{"compound": "monoclinic (P21/c) HfO2 with La on 3.12% of the cation sites, Y on 3.12% of the cation sites and compensating vacancies on 1.56% of the O sites", "system": "stress-free, one quasi-random Hf30LaYO63 cell", "method": "HSE06 on r2SCAN+rVV10 geometries", "remark": "not checked against measurements", "energy difference from the polar Pca2_1 phase, E − E(Pca2_1) [meV per formula unit]": -50.9}
{"compound": "P21/c ZrO2 with Se substituting for 3.12% of the anions", "system": "Zr32O62Se2 supercell, cell shape and volume relaxed to zero stress", "method": "r2SCAN meta-GGA", "remark": "not checked against measurements", "energy difference from the polar Pca2_1 phase, E − E(Pca2_1) [meV per formula unit]": -59.3}
{"compound": "antipolar o-Hf0.75Zr0.25O2 (Pbca) with 12.5% Gd cation substitution compensated by 3.12% vacancies on the O sublattice", "system": "no applied stress, one SQS realization with cell contents Hf21Zr7Gd4O62", "method": "r2SCAN+rVV10", "remark": "not checked against measurements", "energy difference from the polar Pca2_1 phase, E − E(Pca2_1) [meV per formula unit]": -2.3}
{"compound": "HfO2 in the orthorhombic Pbcn structure with 3.12% La and 3.12% P substitution on the cation sublattice", "system": "no applied stress, one SQS realization with cell contents Hf30LaPO64", "method": "DFT (PBEsol)", "remark": "not checked against measurements", "energy difference from the polar Pca2_1 phase, E − E(Pca2_1) [meV per formula unit]": 57.9}
{"compound": "monoclinic (P21/c) ZrO2 with S on 6.25% of the anion sites", "system": "stress-free, Zr32O60S4 cell", "method": "r2SCAN+rVV10", "remark": "not checked against measurements", "energy difference from the polar Pca2_1 phase, E − E(Pca2_1) [meV per formula unit]": -57.4}
{"compound": "centrosymmetric tetragonal P42/nmc HfO2 with S on 3.12% of the anion positions", "system": "Hf32O62S2 supercell, cell shape and volume relaxed to zero stress", "method": "r2SCAN meta-GGA", "remark": "the same calculation in r2SCAN+rVV10 missed its lab check; the tetragonal cell is distorted, and is tetragonal only on average", "energy difference from the polar Pca2_1 phase, E − E(Pca2_1) [meV per formula unit]": 55.7}
{"compound": "non-polar orthorhombic (Pbcn) ZrO2 with Sc on 3.12% of the cation sites and Cl on 1.56% of the anion sites", "system": "stress-free, one quasi-random Zr31ScO63Cl cell", "method": "r2SCAN meta-GGA", "remark": "not checked against measurements", "energy difference from the polar Pca2_1 phase, E − E(Pca2_1) [meV per formula unit]": 66.3}
{"compound": "monoclinic (P21/c) HfO2 with Ca on 6.25% of the cation sites and Ta on 12.5% of the cation sites", "system": "stress-free, one quasi-random Hf26Ta4Ca2O64 cell", "method": "HSE06 on r2SCAN+rVV10 geometries", "remark": "not checked against measurements", "energy difference from the polar Pca2_1 phase, E − E(Pca2_1) [meV per formula unit]": -82.4}
{"compound": "Ba,Ta co-doped antipolar orthorhombic Pbca Hf0.5Zr0.5O2 with 3.12% Ba and 6.25% Ta on the cation sites", "system": "no applied stress, one SQS realization with cell contents Zr15Hf14Ta2BaO64", "method": "DFT-LDA", "remark": "not checked against measurements", "energy difference from the polar Pca2_1 phase, E − E(Pca2_1) [meV per formula unit]": -17.5}
{"compound": "Hf0.75Zr0.25O2 in the orthorhombic Pbcn structure with 3.12% Ba on the cation sublattice and 1.56% charge-compensating vacancies on the O sublattice", "system": "no applied stress, one SQS realization with cell contents Hf23Zr8BaO63", "method": "r2SCAN+rVV10", "remark": "not checked against measurements", "energy difference from the polar Pca2_1 phase, E − E(Pca2_1) [meV per formula unit]": 78.8}
{"compound": "t-HfO2 (P42/nmc) with 12.5% Y on cation sites, compensating O vacancies on 3.12% of O sites, and the dopants clustered on neighbouring sites", "system": "Hf28Y4O62 supercell, cell shape and volume relaxed to zero stress", "method": "DFT (PBEsol)", "remark": "the same calculation in r2SCAN+rVV10 missed its lab check; the tetragonal cell has distorted in this method", "energy difference from the polar Pca2_1 phase, E − E(Pca2_1) [meV per formula unit]": -5.1}
{"compound": "Hf0.25Zr0.75O2 in the tetragonal P42/nmc phase with 6.25% silicon substitution on the cation sublattice", "system": "no applied stress, one SQS realization with cell contents Zr23Hf7Si2O64", "method": "HSE06 on r2SCAN+rVV10 geometries", "remark": "the same calculation in r2SCAN+rVV10 missed its lab check; a more distorted form of the stress-free polar phase is lower", "energy difference from the polar Pca2_1 phase, E − E(Pca2_1) [meV per formula unit]": -31.4}
{"compound": "Hf0.5Zr0.5O2 in the orthorhombic Pbcn structure with 6.25% Ba and 6.25% W substitution on the cation sublattice", "system": "no applied stress, one SQS realization with cell contents Hf14Zr14Ba2W2O64", "method": "HSE06 on r2SCAN+rVV10 geometries", "remark": "not checked against measurements", "energy difference from the polar Pca2_1 phase, E − E(Pca2_1) [meV per formula unit]": -20.2}
{"compound": "Pbca-phase ZrO2:Ca (Ca on 3.12% of cation sites) with compensating vacancies on 1.56% and further uncompensated vacancies on 3.12% of O sites", "system": "no applied stress, one SQS realization with cell contents Zr31CaO61", "method": "HSE06 on r2SCAN+rVV10 geometries", "remark": "not checked against measurements", "energy difference from the polar Pca2_1 phase, E − E(Pca2_1) [meV per formula unit]": -4.3}
{"compound": "centrosymmetric tetragonal P42/nmc Hf0.5Zr0.5O2 with Se on 3.12% of the anion positions", "system": "no applied stress, one SQS realization with cell contents Hf16Zr16O62Se2", "method": "DFT (PBEsol)", "remark": "the same calculation in r2SCAN+rVV10 missed its lab check; the tetragonal cell is distorted, and is tetragonal only on average", "energy difference from the polar Pca2_1 phase, E − E(Pca2_1) [meV per formula unit]": 26.7}
{"compound": "monoclinic (P21/c) Hf0.5Zr0.5O2 with Y on 3.12% of the cation sites and P on 3.12% of the cation sites", "system": "stress-free, one quasi-random Hf15Zr15YPO64 cell", "method": "DFT (PBEsol)", "remark": "not checked against measurements", "energy difference from the polar Pca2_1 phase, E − E(Pca2_1) [meV per formula unit]": -41.3}